Computed values

Crystal & Space group & Case & Functional & Remark & Result & measured \\
\hline
TaOs$_{3}$ & No. 221 & - & GGA-PBEsol & - & intrinsic resistivity at 300 K 15.8 micro-ohm cm & - \\
HfSe$_{2}$ & No. 29 & - & LDA & - & theoretical bandgap 0.70 eV & HfSe2 (CdI2 type, P-3m1): band gap = 1.13 eV (indirect, optical absorption) \\
CaF$_{2}$ & No. 225 & - & HISS & - & theoretical bandgap 10.60 eV & band gap = 12.5 eV \\
NbMo2Al9 & Fmmm & - & SCAN & - & cell volume per atom 15.1 Å³/atom & - \\
HgB$_{2}$C$_{8}$N$_{8}$ & No. 164 & - & PBEsol0 & - & theoretical bandgap 7.15 eV & - \\
Ga$_{3}$BN$_{2}$As$_{2}$ & No. 8 & - & r²SCAN & - & cell volume per atom 14.6 Å³/atom & - \\
CaBe$_{5}$P$_{4}$ & No. 164 & - & PET-OMat-S (machine-learned potential) & - & cell volume per atom 14.1 Å³/atom & - \\
Cu$_{5}$In & No. 12 & +3% (001) biaxial strain & GGA-PBEsol & - & cell volume per atom 13.3 Å³/atom & - \\
Cd3AsClI2 & Pm & with the lattice vectors of Cd3SbClI2 & MACE-MPA-0 (machine-learned potential) & without LO-TO splitting & highest-frequency Γ mode without LO–TO splitting 210 cm^-1 & - \\
BiCuO$_{4}$ & No. 65 & +1% biaxial (001) strain at constant perpendicular cell length & HSE06 & - & lowest zone-center optical phonon frequency (negative if imaginary) -432.8 cm^-1 & - \\
TaWMo$_{4}$ & No. 65 & -3% biaxial (010) strain at constant perpendicular cell length & GGA-PBEsol & without LO-TO splitting & highest-frequency Γ mode without LO–TO splitting 305 cm^-1 & - \\
RbKS$_{6}$ & No. 12 & - & LDA & - & D(E) averaged from about 0.2 eV below to about 0.2 eV above E$_{F}$ 1.008 states/eV per atom & - \\